{"compound": "monoclinic ZrO2", "space_group": "P21/c", "system": "Al at the Zr position, charge +1, spin 1, about C1 symmetry, nucleus: Zr with 7 O at 2.03 to 2.28 Å, 2.28 Å from the atom with the most spin", "method": "PBEsol on HSE06 geometries", "remark": "a lower, rearranged state exists; the isotropic part is numerically unsure by about 3 MHz; the isotropic part lacks core polarization", "a_iso(⁹¹Zr) [MHz]": 6.51}
{"compound": "monoclinic HfZrO4", "space_group": "Pc", "system": "N at the O position, polar orthorhombic phase, Hf and Zr in alternate (001) planes, charge 0, spin 1/2, on the O site with 2 Hf and 1 Zr at a mean 2.11 Å, about C1 symmetry, nucleus: Zr with 6 O at 2.04 to 2.29 Å and 1 N at 2.20 Å, 2.2 Å from the atom with the most spin", "method": "HSE", "remark": "this charge is never the stable one; the isotropic part is numerically unsure by about 3 MHz; the isotropic part lacks core polarization", "a_iso(⁹¹Zr) [MHz]": 10.8}